{"compound": "amorphous InGaZnO4", "system": "O atom (bonded to 3 In; 2.73 Å from the defect) at interstitial H (charge +1; as a hydroxyl; nearest metals Ga at 2.3 Å, In at 2.7 Å, In at 2.8 Å, Ga at 2.8 Å and In at 3.0 Å)", "method": "HSE06 on r2SCAN geometries", "remark": "such values missed their lab check; a learned potential made the glass", "C_Q (e²qQ/h) of ¹⁷O [MHz]": 5.39}